Calculated properties

crystal	space group	system	theory	remark	result
PtNa$_2$C$_2$	P$\bar{3}$m1	-	PET-OMat-S (machine-learned potential)	-	cell volume per atom 18.7 A^3/atom
GaAlCs$_2$S$_4$	C2	-	GGA-PBEsol	-	formation enthalpy -1.22 eV/atom
Ta2NbC3	Immm	(001) surface, 14.2 Å film	PET-OMat-S (machine-learned potential)	-	γ$_{surf}$ 2.91 J m-2
GeBiSbTe4	No. 160	atomically thin sheet, 1L	optB88-vdW	doubtful	conduction band minimum below the vacuum level 4.54 eV
AlScN$_2$	I4$_1$/amd	(001)-oriented surface, 4.2 Å thin film	PET-MAD-S 1.6 (machine-learned potential)	-	γ$_{surf}$ 1.58 J m-2
ZnCdMg$_2$O$_4$	Cm	-	r²SCAN	doubtful	hole effective mass m$_h$* harmonically averaged over directions 0.859 m₀
AlB$_5$As$_6$	Pm	neutral point defect $\mathrm{V_{As}}$ (site 4 of 6), simulation box of 24 atoms	GGA-PBEsol	doubtful: the moment doesn't fit the electron count, so bands are partly filled on this k-mesh	total spin magnetic moment of the cell 0.554 μB; maximum spin magnetic moment on a single atom 0.056 μB
Nb$_2$AsP	Imm2	point defect $\mathrm{Te_{P}}$, 1 out of 9	PET-OMAD-S (machine-learned potential)	-	substitution energy 2.04 eV